Computed values

Within DFT (PBEsol), tetragonal Ba2TiTaO6 in P4/mmm, no. 123 (+2.4% uniaxial strain along [001]) is found to have an atomic volume of 13 A^3/atom.
tetragonal VNbCN in P4/mmm, no. 123 (+2.4% biaxial strain in the (001) plane) was studied in DFT (PBEsol), where its εzz (z normal to the (001) plane) equals -1.002 %.
rhombohedral SrLa2SnO6 in R32, no. 155 was studied in DFT (PBE), where its crystal density equals 5.291 g/cm^3, its mean nearest-neighbor separation equals 2.173 Å, its cell parameter a equals 6.229 Å, its c-axis length equals 16.25 Å and its mean La-site bond distance (CN = 3) equals 2.302 Å.
AuAgSn2 in P-3m1 was studied in PET-OMat-S (machine-learned potential), where its stiffness matrix element C44 equals 18.88 GPa, its ν_VRH equals 0.397, its polycrystalline longitudinal elastic wave velocity vl equals 2.964 km s⁻¹, its transverse sound velocity vt of the polycrystalline aggregate equals 1.223 km s⁻¹ and its θD from the mean sound velocity equals 142.6 K.
rhombohedral CdMnO2 in R-3m, no. 166 (-1.2% biaxial strain in the (0001) plane) was studied in AM05, where its mean Fermi velocity ⟨vF⟩ equals 2.399 10⁵ m/s and its max. atomic spin moment ms equals 4.094 μ_B.
InPO4 in Pnma was studied in DFT (PBEsol) (remark: doubtful), where its harmonic mean of the directional hole effective masses equals 2.163 m_e.
Within r2SCAN meta-GGA, Zn3TlPAs2 in P-6m2 is found to have an average DOS within approximately ±0.2 eV of the Fermi level of 0.434 states/eV per atom.
Within DFT (PBEsol), body-centered cubic Nb is found to have a stiffness matrix element C44 of 18.26 GPa, a ν_VRH of 0.422, a polycrystalline longitudinal elastic wave velocity vl of 5.044 km s⁻¹, a transverse sound velocity vt of the polycrystalline aggregate of 1.854 km s⁻¹ and a θD from the mean sound velocity of 241.8 K. Experimentally, Nb (Im-3m) has a C44 of 28.7 GPa (bcc, 298 K), a Poisson's ratio of 0.38 (annealed), a longitudinal speed of sound of 4.92 km/s (polycrystal, 293 K), a transverse speed of sound of 2.1 km/s (polycrystal, 293 K) and a Debye temperature of 265 K (calorimetric, Debye fit near T = 0.3 theta).
Within DFT (PBEsol), rhombohedral Zn2PI in R3m, no. 160 is found to have a harmonic mean of the directional hole effective masses of 0.229 m_e, a polycrystalline shear modulus in the Voigt-Reuss-Hill approximation of 13.27 GPa, a polycrystalline Young's modulus (Hill) of 34.98 GPa, a stiffness matrix element C11 of 99.12 GPa and a stiffness matrix element C12 of 38.50 GPa.
Within WC, hexagonal NbMoSe4 in P-6m2, no. 187 (-3.6% biaxial strain in the (0001) plane) is found to have an average DOS within approximately ±0.2 eV of the Fermi level of 0.534 states/eV per atom.
orthorhombic Ba2BiTaO6 in Pmm2, no. 25 was studied in rVV10 (remark: without LO-TO splitting), where its maximum zone-center phonon frequency (no LO-TO splitting) equals 749 cm⁻¹.
rock-salt TiN in Fm-3m, no. 225 (+2% biaxial strain in the (001) plane, other dimensions held) was studied in PET-MAD-S 1.6 (machine-learned potential), where its softest optical mode frequency at q = 0 (negative if unstable) equals 479.7 cm⁻¹.
tetragonal Mg6Zn2CN in P4/mmm, no. 123 (+1.6% biaxial strain in the (100) plane) was studied in WC, where its average DOS within approximately ±0.2 eV of the Fermi level equals 0.332 states/eV per atom.
monoclinic BaMgCd4Sb4 in P2/m, no. 10 was studied in DFT-LDA (remark: doubtful: it includes the strain energy of another functional's geometry), where its heat of formation equals -0.3 eV per atom.
Within PBE+D3(BJ), orthorhombic Sn3MgO4 in Amm2, no. 38 (+1.6% biaxial strain in the (001) plane, other dimensions held) is found to have a softest optical mode frequency at q = 0 (negative if unstable) of 74.91 cm⁻¹ and an average ε∞ of 6.221.
tetragonal Mg2ZrTiO6 in I4mm, no. 107 (at 5 GPa) was studied in HSE06 hybrid DFT, where its calculated Eg equals 4.2 eV.